First-principles data

Compound; Symmetry; Case; Functional; Remark; Result
RhScSi; P6̄2m; -; PBEsol+DMFT; -; "largest long-lived d-shell local moment in the paramagnetic state 0.021 μB; instantaneous d-shell moment (maximum over sites) 1.200 μB; quasiparticle mass renormalization 1.045"
BiFeLa₃; R3m; ε_biax = -1% in the (0001) plane; LDA; -; "average DOS within approximately ±0.2 eV of the Fermi level 0.848 states/eV per atom; strain energy 2.229 meV/atom; mean in-plane normal stress in the tension-positive convention -1.276 GPa"
Bi₂HgInP₂; Pm; -; r²SCAN; -; mean distance between the phosphorus site and the 6 closest atoms 2.823 Å
MgZr3N; Pmmm; -; PBEsol; -; "average DOS within approximately ±0.2 eV of the Fermi level 0.580 states/eV per atom; Hill-averaged shear modulus G_H 38.53 GPa; E_VRH 102.5 GPa; ν (Hill average) 0.330; aggregate compressional wave velocity V_P 5.223 km s⁻¹; polycrystalline transverse sound velocity 2.631 km s⁻¹"
K6OTe2; Fm-3m; -; r2SCAN+D3(BJ)-ATM; -; atomic volume 32.7 A^3/atom
AlCoNiTi; F4̄3m; at p = 8 GPa; PBEsol; -; "average DOS within approximately ±0.2 eV of the Fermi level 0.876 states/eV per atom; average Fermi velocity 2.712 10⁵ m/s"
ThOsH6; R-3m; at 6 GPa; PBEsol0; -; atomic volume 7.9 A^3/atom
Ti3NbC2N2; Pmm2; -; PBEsol; without LO-TO splitting; top zone-centre optical mode 587 1/cm
Ta₄As₅P₃; P1; -; HISS; -; alloy formation enthalpy from the C2/m parent compounds TaP₂ and TaAs₂ 14.18 meV/atom
InCuIrZr; F4̄3m; -; optB86b-vdW; -; calculated band gap 0.00 eV
Ti₃S₃Se₂Te; Cm; -; rVV10; -; E_f -1.19 eV/atom
MgTiZnGa; Pmmm; -; vdW-DF-cx; -; atomic volume 16.0 A^3/atom
Zn₂Pd; Fm3̄m; at the lattice parameters of PdAl₂; r²SCAN; -; "⟨d_NN⟩ 2.556 Å; mean distance between the zinc site and the 4 closest atoms 2.556 Å"
Co₂CsP₂; I4/mmm; -1.6% [001] uniaxial strain; PET-OMat-S (machine-learned potential); without LO-TO splitting; top zone-centre optical mode 375 1/cm
BaSiF₆; Fm3̄m; ε_biax = +3% in the (001) plane; PET-MAD-S 1.6 (machine-learned potential); -; "strain energy 12.27 meV/atom; mean in-plane normal stress in the tension-positive convention 2.955 GPa"
InZrHf; P4/nmm; -; r2SCAN+SOC; -; atomic volume 23.1 A^3/atom
Ni₂Nb₂GeSi; P4mm; -; PBEsol; -; bulk modulus K 211 GPa
In2Te; C2/m; -3% biaxial strain in the (001) plane; LDA; doubtful; "strain energy 15.57 meV/atom; mean in-plane normal stress in the tension-positive convention -2.381 GPa"
V₄SiGe₃; R3; -; PET-OMAD-S (machine-learned potential); -; bulk modulus K 167 GPa
Au₂SbSe; Cm; -; LDA; -; calculated band gap 0.00 eV
Al₄InRhY; P4/mmm; -; r2SCAN+SOC; -; atomic volume 18.8 A^3/atom
K₂RbAgOI₂; I4mm; -; PBEsol; without LO-TO splitting; top zone-centre optical mode 489 1/cm
BaPbSe2; R-3m; -; HLE17; -; orientationally averaged effective hole mass (harmonic average) 0.523 mₑ
CaBa₂S₃; P3̄m1; -; HSE06; -; calculated band gap 3.08 eV